First-principles data

According to HSE06, EuSiTeO6 (P312) has a theoretical band gap of 0.63 eV. At the r2SCAN level, Rh6IrZn (P4/mmm) shows a theoretical band gap of 0.00 eV. At the HSE06 level, Ra₂SrOsO₆ (I4/m) shows a theoretical band gap of 1.11 eV. Measurements on PdSbTe (cobaltite type) find a band gap of 0 eV (a metal, no gap). According to HSE06, PdSbTe (P2₁/c) has a theoretical band gap of 0.00 eV. At the HSE06 level, Mn₃CrS₆ (R3̄) shows a theoretical band gap of 0.00 eV. At the HSE06 level, C₅H₄N₂O₃S₂ (P1̄) shows a theoretical band gap of 3.04 eV. According to HSE06, Cu2CoBr5 (Cm) has a theoretical band gap of 0.25 eV. According to HSE06, RbZn₂In₂F₇ (R32) has a theoretical band gap of 2.15 eV. According to HSE06, RbAgCoCl6 (C2) has a theoretical band gap of 1.37 eV. At the HSE06 level, Mn₅S₈ (F4̄3m) shows a theoretical band gap of 0.00 eV. According to HSE06, Rb₃Mg₂PuCl₉ (P3̄m1) has a theoretical band gap of 1.41 eV. According to HSE06, GdTa₃O₉ (P1̄) has a theoretical band gap of 4.34 eV. At the HSE06 level, Ag₁₄Mn₂Te₉ (P1̄) shows a theoretical band gap of 0.67 eV. According to r2SCAN+rVV10, Cs₂RbO (C2/m) has a theoretical band gap of 0.00 eV. At the r2SCAN level, Hf4TaC5 (I4/m) shows a theoretical band gap of 0.00 eV. According to HSE06, Ba₂FeInO₅ (Cmc2₁) has a theoretical band gap of 3.89 eV.